Compound & Symmetry & System & Method & Result \\
\hline
MgIrPt2 & Cmmm & 193Ir Mössbauer spectrum & DFT-r2SCAN & quadrupole splitting (Ir) 1.76 mm/s; field gradient Vzz (Ir) 11.3 ×10²¹ V/m²; field gradient's asymmetry (Ir) 0.16 \\
Ba$_3$Au$_2$As$_4$ & C2/m & 197Au Mössbauer spectrum & r2SCAN+rVV10 & quadrupole splitting (Au) 4.76 mm/s; field gradient Vzz (Au) 42.1 ×10²¹ V/m²; field gradient's asymmetry (Au) 0.63 \\
Ta$_2$WAu & Cmmm & 197Au Mössbauer spectrum & DFT-r2SCAN & quadrupole splitting (Au) 2.43 mm/s; field gradient Vzz (Au) 19.9 ×10²¹ V/m²; field gradient's asymmetry (Au) 1 \\
buckhornite (Pb$_2$BiAuTe$_2$S$_3$) & - & 197Au Mössbauer spectrum & r2SCAN+rVV10 & quadrupole splitting (Au) 3.20 mm/s; field gradient Vzz (Au) 29.5 ×10²¹ V/m²; field gradient's asymmetry (Au) 0.37 \\
AuSiTe & Pnma & 197Au Mössbauer spectrum & r2SCAN+rVV10 & quadrupole splitting (Au) 3.86 mm/s; field gradient Vzz (Au) 31.8 ×10²¹ V/m²; field gradient's asymmetry (Au) 0.96 \\
PtCu$_2$Au & Pmmm & 197Au Mössbauer spectrum & DFT-r2SCAN & quadrupole splitting (Au) 1.55 mm/s; field gradient Vzz (Au) 13.0 ×10²¹ V/m²; field gradient's asymmetry (Au) 0.90 \\
Hf$_5$Ru$_4$Ir & P4/mmm & 193Ir Mössbauer spectrum & DFT-r2SCAN & quadrupole splitting (Ir) -1.15 mm/s; field gradient Vzz (Ir) -7.46 ×10²¹ V/m²; field gradient's asymmetry (Ir) 0.00 \\
CaAu$_2$Zn$_3$ & P6/mmm & 197Au Mössbauer spectrum & DFT-r2SCAN & quadrupole splitting (Au) 1.89 mm/s; field gradient Vzz (Au) 17.7 ×10²¹ V/m²; field gradient's asymmetry (Au) 0.24 \\
CsTlIrF$_6$ & P312 & 193Ir Mössbauer spectrum & DFT-r2SCAN & quadrupole splitting (Ir) 6.91 mm/s; field gradient Vzz (Ir) 44.8 ×10²¹ V/m²; field gradient's asymmetry (Ir) 0.00 \\
CsK2IrO4 & I4/mmm & 193Ir Mössbauer spectrum & DFT-r2SCAN & quadrupole splitting (Ir) 4.04 mm/s; field gradient Vzz (Ir) 26.2 ×10²¹ V/m²; field gradient's asymmetry (Ir) 0.00 \\
double perovskite Gd$_2$MgIrO$_6$ & - & 193Ir Mössbauer spectrum & DFT-r2SCAN & quadrupole splitting (Ir) -4.42 mm/s; field gradient Vzz (Ir) -28.5 ×10²¹ V/m²; field gradient's asymmetry (Ir) 0.20 \\
La$_5$Ag$_4$Au & P4/mmm & 197Au Mössbauer spectrum & DFT-r2SCAN & quadrupole splitting (Au) -0.33 mm/s; field gradient Vzz (Au) -3.13 ×10²¹ V/m²; field gradient's asymmetry (Au) 0.00 \\